First-principles data

We ran r²SCAN+rVV10 on LiMnUSe4 in Imma, orthorhombic and found that its N(E_F) with SOC is 0.51 per eV per atom.